1. Cs4SSeTe4Tl4 (P-1): GAM atomic volume 47.6 Å3/atom
2. AgHfZn2 (Fm-3m): PBEsol elastic constant C44 64.08 GPa, isotropic Poisson ratio (VRH) 0.349, longitudinal wave speed c_L in a polycrystal 4.054 km s⁻¹, transverse wave speed c_T in a polycrystalline solid 1.952 km s⁻¹, θ_D from elastic constants 259.4 K